Calculations on a substitutional phosphorus impurity at the sulfur site (site 1 of 3) in trigonal Nb1 S3 Te1 W1 (P3m1) (1 out of 12) with PBE+D3(BJ) yield a substitutional energy of 1.7 eV.
Calculations on a substitutional tin impurity at the germanium site (next to 3 S) in orthorhombic ordered GeS0.5Se0.5 (Pmn21) (1 out of 16) with MACE-MPA-0 (machine-learned potential) (remark: doubtful: it includes the strain energy of another functional's geometry) yield a substitutional energy of -0.4 eV.
Calculations on Ge substituting for As (next to 1 As, 2 Ni and 1 Pt) in NiPtAs4 (P21/c) (1 in 16) with DFT (PBEsol) yield a substitutional energy of 0.4 eV.
Calculations on a substitutional germanium impurity at the aluminum site (site 2 of 5) in trigonal ordered AlP0.5As0.5 (P-3m1) (1 out of 24) with SevenNet-0 (machine-learned potential) yield a substitutional energy of 1.2 eV.
Calculations on Sb substituting for Pb in PbTiO3 (P-1) (1 in 8) with DFT (PBE) (remark: doubtful) yield a substitutional energy of 1.0 eV.
Calculations on a substitutional antimony impurity at the tin site in rhombohedral ordered Sn0.5Ge0.5 (R-3m) (1 out of 14) with optB88-vdW (remark: doubtful: it includes the strain energy of another functional's geometry) yield a substitutional energy of 0.1 eV.
With rev-vdW-DF2, we obtain for Cl substituting for Se (site 1 of 2) in W3MoS4Se4 (Pmm2) (1 in 8) a substitutional energy of 0.7 eV.
With SCAN, we obtain for a substitutional bismuth impurity at the tungsten site in trigonal Mo1 Se3 Te1 W1 (P3m1) (1 out of 4) (remark: doubtful: it includes the strain energy of another functional's geometry) a substitutional energy of 4.4 eV.
Calculations on Ga substituting for Si (4-fold site) in gamma-Si3N4 (Fd-3m) (1 in 12) with vdW-DF (remark: doubtful: it includes the strain energy of another functional's geometry) yield a substitutional energy of 2.9 eV.
With PET-OMat-S (machine-learned potential), we obtain for a substitutional indium impurity at the germanium site in tetragonal ordered Ge0.5Si0.5C (P-4m2) (1 out of 8) a substitutional energy of 2.4 eV.
With PET-OMAD-S (machine-learned potential), we obtain for a substitutional lead impurity at the silver site in L12 Ag3In (1 out of 24) a substitutional energy of 0.7 eV.
Calculations on a substitutional carbon impurity at the nitrogen site (site 3 of 4) in alpha-Ge3N4 (1 out of 16) with r2SCAN+D3(BJ) (remark: doubtful: it includes the strain energy of another functional's geometry) yield a substitutional energy of 2.8 eV.
With PBE+D3(BJ), we obtain for a substitutional chlorine impurity at the tellurium site in trigonal Pt1 Se1 Te1 (P3m1) (1 out of 9) a substitutional energy of 0.5 eV.
Calculations on a substitutional niobium impurity at the tungsten site in trigonal Mo1 Se2 Te2 W1 (P3m1) (1 out of 4) with r2SCAN meta-GGA (remark: doubtful: it includes the strain energy of another functional's geometry) yield a substitutional energy of -1.2 eV.
Calculations on Au substituting for Cu in NiCuAl3 (P-3m1) (1 in 6) with DFT-LDA (remark: doubtful: it includes the strain energy of another functional's geometry) yield a substitutional energy of -0.2 eV.
Calculations on a substitutional silicon impurity at the antimony site in tetragonal ordered AlAs0.8Sb0.2 (I-4) (1 out of 4) with DFT (PBE) yield a substitutional energy of 1.3 eV.